r²SCAN gives triclinic Ba2MoN3 (P-1) a C44 of 37.4 GPa, a C55 of 29.9 GPa, a C66 of 24.6 GPa, a C14 of 2.7 GPa, a C15 of -4.6 GPa and a C16 of -7.0 GPa.
r²SCAN predicts that hexagonal ScPt5 (P-62m) has an average Bader charge of Sc of 1.72 e and an average Bader charge of Pt of -0.34 e.
r²SCAN+rVV10 predicts that tetragonal CH3NdO7S (P41) has a shear modulus of 26.9 GPa, an elastic modulus of 67.5 GPa, a negative ratio of transverse to axial strain of 0.26, a ρ_calc of 3.68 g cm⁻³, a bulk modulus of 45.6 GPa and a universal anisotropy index A^U of 1.2.
r²SCAN predicts that orthorhombic TaCrNi (Amm2) has a ρ × λ (worst axis) of 20.2 ×10⁻¹⁶ Ω m² and a degree of transport spin polarisation of 19 %.